DFT results

Task: estimate the r²SCAN result for the (10-10) surface of Th5Pb4 (space group P63/mcm).
Answer: r²SCAN adsorption energy E_ads of molecularly adsorbed NH₃ -1.07 eV

Q: What does r²SCAN give for a (110) slab of Mn₂VGa (space group Fm3̄m)?
A: The r²SCAN adsorption energy E_ads of molecularly adsorbed NH₃ is -1.01 eV.